Formula; Case; Functional; Remark; Quadrupole coupling C_Q of ⁶⁷Zn [MHz]
amorphous InGaZnO4 (cooled at 3 K/ps); Zn atom (bonded to 5 O at 1.99 to 2.20 Å), defect-free, quenched sample 1; r2SCAN with semicore states; "such values missed their lab check; a learned potential made the glass"; -12.4